Relaxed structures from a DFT study of O on As's site at the As core of the 30° Shockley partial in AlAs (F-43m)

They can include metastable forms and reference structures, such as a clean host or a free molecule. Learned potentials proposed many of the starting structures, and made any amorphous part.

The defect in the dipole's cell (Al288As287O, charge +1), relaxed in r2SCAN:
576
Lattice="21.4726 -19.6914 0.9582 20.3661 19.6914 -0.876 0 0 16.0645" pbc="T T T"
As 12.516 9.422 -0.377
Al 14.856 10.234 -0.254
Al 28.769 10.253 -0.312
As 17.228 6.143 -0.206
As 24.192 6.132 -0.177
Al 19.556 6.954 -0.173
Al 26.503 6.952 -0.232
As 19.52 9.411 -0.188
As 26.468 9.412 -0.235
Al 21.841 10.227 -0.184
As 14.874 12.694 -0.229
Al 17.208 13.51 -0.155
Al 24.149 13.508 -0.179
Al 17.3 3.69 -0.133
Al 24.265 3.674 -0.12
As 21.836 12.687 -0.148
As 17.265 15.969 -0.068
As 24.162 15.971 -0.104
Al 22.076 0.392 0.028
Al 19.595 16.802 -0.047
As 12.969 -0.442 0.15
Al 15.229 0.413 0.054
As 17.591 -3.69 0.205
Al 26.91 -2.871 0.222
Al 13.006 -2.908 0.298
As 29.34 -6.974 0.385
As 31.687 -3.607 0.369
Al 10.729 -6.251 0.493
Al 31.666 -6.091 0.473
As 10.75 -3.821 0.527
As 8.398 -6.99 0.597
Al 6.083 -2.856 0.731
Al 34.039 -2.821 0.824
As 6.1 -0.361 0.875
Al 3.832 0.43 0.934
As 41.261 -0.427 1.053
Al 38.961 0.409 1.121
As 34.203 -0.376 1.221
As 4.136 2.869 1.184
As 6.67 6.001 1.436
Al 6.493 3.509 1.491
Al 34.538 3.754 1.472
As 34.58 6.205 1.51
Al 8.988 6.903 1.535
As 32.232 3.024 1.633
Al 11.342 10.258 1.606
As 11.45 2.816 1.673
As 13.727 6.147 1.708
Al 29.954 7.017 1.657
As 29.936 9.467 1.677
As 9.472 -0.428 1.832
Al 13.815 3.693 1.79
Al 27.726 3.683 1.826
As 20.718 6.134 1.842
As 27.665 6.147 1.769
Al 16.066 6.963 1.791
Al 23.036 6.951 1.831
As 16.03 9.419 1.767
As 22.999 9.411 1.821
Al 18.361 10.232 1.819
Al 25.312 10.228 1.781
As 25.301 12.689 1.813
As 30.078 -0.435 1.919
As 18.472 2.86 1.893
As 25.424 2.855 1.893
Al 20.792 3.676 1.903
As 18.363 12.69 1.855
Al 20.686 13.507 1.871
Al 23.038 16.794 1.931
As 23.26 -0.43 2.038
Al 25.566 0.397 2.003
As 20.724 15.965 1.956
Al 21.043 -15.986 2.149
As 16.311 -0.415 2.107
Al 11.759 0.388 2.091
Al 18.618 0.406 2.057
As 18.737 -16.819 2.197
As 21.132 -13.528 2.236
Al 23.452 -12.71 2.242
Al 21.14 -6.154 2.248
As 21.082 -3.697 2.182
Al 16.443 -2.875 2.217
Al 23.402 -2.886 2.182
Al 16.521 -12.688 2.303
As 23.486 -10.253 2.275
As 16.528 -10.232 2.332
Al 25.816 -9.452 2.316
Al 18.841 -9.423 2.282
As 18.822 -6.965 2.269
As 25.813 -6.991 2.292
As 14.141 -3.701 2.315
As 28.097 -3.702 2.271
Al 30.418 -2.837 2.306
Al 32.207 0.671 2.3
Al 14.181 -6.162 2.356
Al 28.138 -6.16 2.365
Al 9.52 -2.888 2.434
As 30.49 -10.31 2.476
Al 11.89 -9.437 2.466
As 11.876 -6.983 2.504
As 32.834 -6.957 2.514
Al 7.239 -6.187 2.615
Al 35.179 -6.161 2.726
As 7.248 -3.726 2.666
As 35.231 -3.701 2.813
Al 7.271 0.765 2.76
Al 37.584 -2.887 2.907
As 2.805 -0.439 2.965
Al 0.517 0.411 3.026
As 37.807 -0.432 3.109
O 7.05 2.63 3.08
Al 35.505 0.374 3.211
As 35.654 2.858 3.442
Al 33.428 7.004 3.539
As 10.22 6.128 3.605
As 12.526 9.441 3.644
Al 10.84 3.808 3.747
Al 31.14 3.828 3.674
As 31.099 6.264 3.662
Al 12.584 6.986 3.703
Al 28.778 10.259 3.7
As 14.975 2.86 3.844
As 28.887 2.858 3.824
As 17.231 6.138 3.815
As 24.198 6.137 3.837
Al 19.559 6.955 3.845
Al 26.507 6.963 3.78
As 19.526 9.414 3.829
As 26.473 9.423 3.778
Al 14.868 10.248 3.765
Al 21.849 10.235 3.833
As 14.869 12.707 3.79
Al 24.172 13.526 3.837
As 21.957 2.854 3.921
Al 17.311 3.682 3.887
Al 24.265 3.677 3.893
As 21.854 12.699 3.866
Al 17.204 13.515 3.865
As 24.228 16 3.907
As 26.689 -0.429 4.046
Al 22.102 0.397 4.035
Al 28.992 0.378 3.964
As 17.249 15.972 3.959
Al 19.578 16.801 3.977
Al 24.469 -15.983 4.147
As 19.8 -0.422 4.057
Al 15.105 0.407 4.086
As 22.163 -16.819 4.159
Al 17.587 -15.994 4.226
As 24.614 -13.528 4.248
As 17.61 -3.697 4.22
As 24.577 -3.71 4.213
Al 19.919 -2.878 4.183
Al 26.898 -2.877 4.246
As 12.765 -0.433 4.199
As 17.66 -13.528 4.297
Al 19.972 -12.707 4.255
Al 26.954 -12.72 4.317
As 26.992 -10.261 4.338
As 19.996 -10.246 4.288
Al 22.316 -9.431 4.281
As 15.353 -6.971 4.347
As 22.305 -6.973 4.266
Al 17.663 -6.155 4.281
Al 24.632 -6.169 4.288
Al 12.959 -2.892 4.311
As 13.064 -10.243 4.442
Al 15.372 -9.426 4.353
As 29.344 -6.964 4.398
As 31.702 -3.597 4.381
Al 29.323 -9.438 4.452
Al 10.682 -6.125 4.49
Al 31.671 -6.085 4.488
As 10.632 -3.623 4.502
As 8.391 -6.973 4.61
Al 6.182 -2.849 4.695
Al 34.078 -2.852 4.828
As 6.431 -0.344 4.806
Al 6.598 3.462 4.827
Al 4.046 0.4 4.928
Al 32.277 0.67 4.89
As 41.195 -0.427 5.092
As 4.235 2.85 5.136
Al 38.899 0.412 5.163
As 34.415 -0.444 5.256
As 6.693 5.979 5.261
Al 34.561 3.76 5.476
As 34.587 6.21 5.53
Al 8.983 6.909 5.58
Al 11.341 10.26 5.631
As 32.274 3.002 5.654
As 13.731 6.135 5.743
Al 29.948 7.025 5.686
As 29.933 9.472 5.697
As 11.538 2.78 5.833
Al 27.716 3.687 5.816
As 27.659 6.15 5.782
Al 23.038 6.95 5.846
Al 16.068 6.962 5.812
As 16.032 9.418 5.783
As 22.999 9.408 5.837
Al 18.364 10.232 5.835
Al 25.312 10.223 5.797
As 25.296 12.681 5.834
As 18.48 2.861 5.914
As 25.415 2.856 5.906
Al 13.872 3.679 5.867
Al 20.799 3.676 5.921
As 20.721 6.134 5.86
As 18.37 12.69 5.866
Al 20.693 13.511 5.882
Al 23.061 16.807 5.932
As 30.275 -0.367 5.961
Al 18.637 0.406 6.044
Al 25.532 0.397 6.035
As 20.744 15.971 5.959
As 16.337 -0.423 6.064
As 23.235 -0.433 6.068
As 18.726 -16.817 6.224
Al 21.037 -15.984 6.184
As 21.078 -3.698 6.207
Al 16.443 -2.881 6.216
Al 23.396 -2.888 6.204
As 21.128 -13.526 6.256
Al 16.526 -12.684 6.322
Al 23.448 -12.703 6.253
As 23.487 -10.246 6.291
Al 18.841 -9.421 6.304
Al 25.818 -9.443 6.337
As 18.819 -6.964 6.294
As 25.821 -6.98 6.31
Al 21.137 -6.155 6.27
As 14.142 -3.712 6.296
As 28.122 -3.679 6.282
Al 30.448 -2.799 6.317
Al 11.699 0.334 6.294
As 16.528 -10.228 6.356
Al 11.89 -9.443 6.449
As 11.875 -6.992 6.445
Al 14.184 -6.171 6.356
Al 28.148 -6.144 6.38
As 30.491 -10.306 6.477
As 32.832 -6.955 6.53
Al 7.23 -6.189 6.636
Al 9.545 -3.005 6.646
As 7.227 -3.729 6.707
Al 35.175 -6.159 6.755
As 35.218 -3.699 6.856
Al 37.569 -2.879 6.936
As 2.858 -0.419 6.916
Al 0.558 0.418 6.992
Al 7.381 0.45 6.961
As 7.779 2.874 7.07
As 37.754 -0.42 7.171
As 9.554 -0.597 7.262
Al 35.454 0.437 7.302
As 35.654 2.896 7.474
Al 10.145 3.619 7.644
As 10.182 6.086 7.609
Al 33.421 7.014 7.555
Al 31.117 3.767 7.665
As 31.107 6.22 7.668
Al 12.521 6.95 7.718
As 12.517 9.418 7.657
Al 28.765 10.251 7.717
As 28.852 2.883 7.83
As 17.236 6.146 7.836
Al 26.502 6.949 7.8
As 19.523 9.414 7.847
As 26.466 9.409 7.796
Al 14.858 10.234 7.78
As 14.877 12.694 7.803
Al 29.027 0.432 7.913
As 15.02 2.856 7.896
As 21.954 2.851 7.944
Al 17.333 3.694 7.916
Al 24.265 3.673 7.914
As 24.192 6.131 7.857
Al 19.561 6.957 7.863
Al 21.843 10.228 7.85
As 21.838 12.687 7.885
Al 17.211 13.512 7.877
Al 24.15 13.504 7.855
As 24.173 15.965 7.928
As 26.727 -0.419 8.032
As 17.271 15.97 7.965
Al 19.603 16.805 7.986
Al 24.574 -15.986 8.149
As 19.764 -0.42 8.087
Al 15.263 0.407 8.088
Al 22.076 0.393 8.064
As 22.24 -16.814 8.153
As 24.635 -13.536 8.241
As 17.59 -3.69 8.241
As 24.587 -3.705 8.228
Al 19.904 -2.876 8.202
As 13.017 -0.469 8.192
Al 17.595 -15.985 8.254
As 17.665 -13.522 8.318
Al 26.991 -12.806 8.263
Al 19.978 -12.703 8.276
As 27.011 -10.319 8.325
As 20.001 -10.244 8.306
Al 22.321 -9.431 8.299
As 22.311 -6.973 8.282
Al 24.638 -6.165 8.304
Al 17.649 -6.149 8.301
Al 13.021 -2.935 8.331
Al 26.908 -2.87 8.254
Al 15.359 -9.42 8.372
As 15.334 -6.961 8.37
As 29.339 -6.97 8.411
As 31.686 -3.606 8.401
As 13.042 -10.218 8.462
Al 29.325 -9.445 8.46
Al 10.741 -6.303 8.506
Al 31.666 -6.089 8.505
As 10.778 -3.89 8.52
As 8.394 -6.993 8.622
Al 6.103 -2.889 8.742
Al 34.039 -2.82 8.857
As 6.157 -0.414 8.88
Al 3.91 0.442 8.975
As 41.271 -0.422 9.088
Al 38.969 0.412 9.154
As 4.251 2.883 9.199
Al 6.61 3.676 9.189
As 34.199 -0.375 9.253
As 6.666 6.126 9.365
Al 34.535 3.757 9.507
As 34.578 6.209 9.546
Al 9.002 6.935 9.582
Al 11.348 10.267 9.642
As 11.432 2.818 9.701
As 32.23 3.025 9.666
As 13.713 6.141 9.746
Al 29.951 7.019 9.689
As 29.932 9.469 9.709
As 9.598 -0.611 9.794
Al 13.763 3.685 9.831
As 27.664 6.146 9.802
Al 16.05 6.959 9.826
As 16.026 9.416 9.8
Al 25.311 10.221 9.814
As 25.299 12.679 9.845
As 18.477 2.859 9.945
As 25.424 2.854 9.927
Al 20.795 3.676 9.945
Al 27.725 3.682 9.859
As 20.718 6.132 9.879
Al 23.035 6.949 9.866
As 22.997 9.407 9.854
Al 18.357 10.231 9.852
As 18.365 12.69 9.887
Al 20.688 13.51 9.902
As 30.076 -0.435 9.951
Al 25.565 0.395 10.037
As 20.737 15.971 9.986
Al 23.055 16.804 9.962
As 23.259 -0.433 10.074
Al 11.785 0.404 10.103
Al 18.62 0.405 10.097
As 18.764 -16.817 10.23
Al 21.081 -15.99 10.184
As 21.081 -3.698 10.217
Al 23.402 -2.889 10.218
As 16.314 -0.416 10.155
As 21.149 -13.531 10.266
Al 16.521 -12.685 10.339
Al 23.473 -12.717 10.267
As 23.495 -10.26 10.303
Al 25.832 -9.475 10.334
Al 18.841 -9.421 10.318
As 18.821 -6.964 10.305
As 25.82 -7.008 10.318
Al 21.14 -6.155 10.283
As 28.097 -3.703 10.302
Al 16.441 -2.874 10.255
Al 30.417 -2.837 10.337
Al 32.204 0.672 10.333
As 16.526 -10.229 10.368
Al 14.177 -6.163 10.395
Al 28.139 -6.161 10.395
As 14.139 -3.702 10.362
Al 9.562 -3.01 10.446
As 30.498 -10.284 10.495
Al 11.888 -9.439 10.504
As 11.872 -6.987 10.544
As 32.839 -6.949 10.544
Al 7.237 -6.196 10.648
As 7.249 -3.743 10.704
Al 35.182 -6.157 10.759
As 35.235 -3.698 10.844
Al 7.502 0.419 10.773
Al 37.587 -2.885 10.937
As 2.838 -0.421 10.99
As 37.806 -0.43 11.137
Al 0.544 0.418 11.053
Al 35.505 0.376 11.24
As 7.806 2.834 11.266
As 35.66 2.86 11.47
Al 10.175 3.592 11.641
As 10.185 6.073 11.618
Al 33.425 7.01 11.576
Al 31.138 3.83 11.706
As 31.098 6.267 11.694
Al 12.513 6.946 11.727
As 12.515 9.417 11.673
Al 28.777 10.261 11.735
As 17.217 6.134 11.848
Al 26.507 6.962 11.814
As 26.473 9.421 11.812
Al 14.851 10.237 11.796
As 14.867 12.7 11.822
As 14.936 2.86 11.879
As 28.886 2.857 11.856
Al 17.278 3.677 11.923
Al 24.266 3.676 11.929
As 24.198 6.135 11.871
Al 19.548 6.949 11.878
As 19.519 9.408 11.862
Al 21.841 10.227 11.866
As 21.846 12.689 11.899
Al 17.2 13.511 11.896
Al 24.162 13.511 11.868
As 24.214 15.977 11.941
Al 28.991 0.378 11.996
As 21.959 2.852 11.959
As 17.251 15.971 11.988
Al 19.58 16.802 12.003
As 19.799 -0.424 12.097
As 26.689 -0.432 12.079
Al 15.081 0.411 12.124
Al 22.101 0.395 12.072
As 22.231 -16.813 12.187
Al 24.563 -15.987 12.184
As 24.582 -3.724 12.245
Al 19.917 -2.879 12.218
As 12.738 -0.416 12.245
Al 17.596 -15.993 12.251
As 17.668 -13.527 12.326
As 24.632 -13.532 12.281
Al 19.985 -12.709 12.284
Al 26.966 -12.736 12.34
As 20.003 -10.248 12.319
Al 22.326 -9.437 12.311
As 22.31 -6.979 12.297
Al 17.66 -6.153 12.316
Al 24.642 -6.186 12.32
As 17.608 -3.696 12.258
Al 26.899 -2.881 12.279
As 27.005 -10.272 12.369
Al 15.369 -9.423 12.389
As 15.349 -6.968 12.386
As 29.345 -6.958 12.428
As 31.703 -3.594 12.412
Al 12.949 -2.874 12.351
As 13.06 -10.235 12.484
Al 29.332 -9.432 12.479
Al 10.68 -6.125 12.538
Al 31.673 -6.081 12.518
As 8.387 -6.972 12.649
As 10.63 -3.627 12.565
Al 6.167 -2.889 12.759
Al 34.079 -2.85 12.858
As 6.427 -0.42 12.852
Al 32.276 0.671 12.921
Al 4.08 0.409 12.963
As 41.197 -0.425 13.108
Al 38.902 0.414 13.186
As 4.26 2.864 13.232
As 34.415 -0.442 13.286
Al 6.604 3.662 13.333
As 6.672 6.118 13.405
Al 34.561 3.76 13.503
As 34.589 6.209 13.56
Al 9.004 6.937 13.584
As 32.275 3.003 13.684
Al 29.948 7.028 13.72
As 29.933 9.475 13.731
Al 11.347 10.269 13.654
As 11.371 2.801 13.764
Al 27.717 3.687 13.849
As 13.698 6.125 13.763
As 27.66 6.151 13.815
Al 16.039 6.948 13.839
As 16.021 9.408 13.813
Al 25.31 10.221 13.831
As 18.467 2.86 13.942
As 25.418 2.854 13.94
Al 13.728 3.663 13.852
As 20.717 6.131 13.89
Al 23.035 6.947 13.878
As 22.996 9.406 13.869
Al 18.353 10.225 13.866
As 18.363 12.684 13.898
As 25.293 12.679 13.867
Al 20.686 13.506 13.913
As 30.275 -0.368 13.994
Al 20.789 3.674 13.953
As 20.733 15.966 13.991
Al 23.048 16.801 13.959
As 16.32 -0.418 14.101
As 23.238 -0.437 14.1
Al 18.623 0.406 14.078
Al 25.534 0.395 14.067
As 18.737 -16.816 14.246
Al 21.053 -15.986 14.198
As 21.08 -3.701 14.238
Al 23.399 -2.892 14.233
As 21.14 -13.527 14.286
Al 16.529 -12.684 14.35
Al 23.464 -12.706 14.29
As 23.495 -10.25 14.324
Al 18.844 -9.422 14.332
As 18.822 -6.965 14.324
As 25.829 -6.999 14.348
Al 21.14 -6.157 14.3
As 14.132 -3.7 14.336
As 28.123 -3.683 14.316
Al 16.436 -2.876 14.252
Al 11.633 0.403 14.324
As 16.53 -10.229 14.386
Al 25.834 -9.468 14.381
Al 14.179 -6.16 14.394
Al 28.151 -6.148 14.415
Al 30.448 -2.8 14.35
As 30.499 -10.283 14.512
Al 11.886 -9.428 14.492
As 11.868 -6.971 14.502
As 32.835 -6.948 14.562
Al 7.228 -6.19 14.682
Al 9.52 -2.964 14.705
Al 35.177 -6.156 14.785
As 7.218 -3.734 14.775
As 35.22 -3.696 14.887
As 2.837 -0.425 14.922
Al 37.57 -2.878 14.965
Al 0.542 0.415 15.017
Al 7.334 0.457 15.003
As 37.756 -0.42 15.197
As 9.509 -0.548 15.337
Al 35.455 0.436 15.33
As 7.734 2.861 15.47
As 35.653 2.895 15.499
As 10.182 6.098 15.634
Al 33.422 7.013 15.585
Al 10.121 3.638 15.678
Al 31.119 3.766 15.697
As 31.109 6.219 15.7
Al 12.521 6.954 15.742
Al 29.029 0.432 15.946
As 14.972 2.858 15.876
As 28.855 2.883 15.862
As 21.954 2.85 15.971
As 19.763 -0.42 16.114
As 26.729 -0.42 16.065
As 22.202 -16.817 16.193
Al 24.523 -15.984 16.178
Al 19.905 -2.877 16.231
Al 17.594 -15.986 16.274
As 17.665 -13.524 16.345
As 24.626 -13.535 16.297
Al 19.978 -12.705 16.301
As 20.003 -10.245 16.335
Al 22.322 -9.431 16.329
As 22.313 -6.973 16.313
Al 24.639 -6.166 16.333
Al 17.652 -6.15 16.33
As 24.588 -3.706 16.258
Al 26.982 -12.805 16.398
As 27.009 -10.321 16.409
Al 15.362 -9.421 16.402
As 15.337 -6.962 16.399
As 13.045 -10.219 16.493
Al 29.327 -9.451 16.502
